Calculated properties

- reaction 2 Al(CH3)3(g) + WO2Cl2(g) → W(s) + 2 AlCl(g) + 2 CO(g) + 3 H2(g) + 4 CH3(g): ωB97M(2) with measured sublimation enthalpies (remark: the same calculation in ωB97M-V missed its lab check) reaction enthalpy at 298 K 11.77 eV